Simulation summary

When CrNb2CN2 (space group Imm2) is calculated with SevenNet-0 (machine-learned potential), the formation energy is -0.63 eV per atom.
We ran PET-MAD-S 1.6 (machine-learned potential) on the (010) surface of LiBC5 (space group Amm2) (11.5 Å film) and found that its surface energy is 3.59 J/m².